Calculated properties

Ca3LaPt2Si2 in Pm, monoclinic; r²SCAN; formation energy -0.89 eV per atom